DFT results

crystal; space group; functional; magnetic moment [μB/atom]
tetragonal Ni-Rh-Pd compound Ni6RhPd; P4/mmm; r²SCAN; 0.8
Ti9ZnBi2; P4/mmm; r²SCAN; 0.0
tetragonal Sc-Mn-Ni compound ScMn2Ni9; P4/mmm; r²SCAN; 1.0
cubic Ta-V-Mo-Fe compound TaVMoFe; F-43m; r²SCAN; 0.2